First-principles data

crystal	symmetry	case	method	result
Sm3Mg7Ga4	C2/m	-	DFT-r2SCAN	atomic volume 22.5 Å³ per atom
Zn3TeS2	No. 9	-	r2SCAN+rVV10	atomic volume 22.0 Å³ per atom
CdInPS	No. 160	(01-18) surface	r2SCAN+rVV10	surface formation energy 0.72 J/m^2
CaYO(BO3)	No. 62	-	DFT-r2SCAN	net spin moment 0.00 μB per atom
ordered Ga0.5Al0.5Sb	No. 115	-	an optimally tuned hybrid with spin-orbit coupling	computed energy gap 0.93 eV
CdGaSbTe	No. 31	-	r2SCAN+rVV10	atomic volume 31.3 Å³ per atom
intermetallic Sr3Pd3In	No. 63	-	DFT-r2SCAN	net spin moment 0.00 μB per atom
RbCu2TaSe4 (rubidium copper tantalum selenide)	No. 40	-	DFT-HSE06	computed smallest direct gap 2.65 eV; computed band-gap energy (incl. SOC) 2.61 eV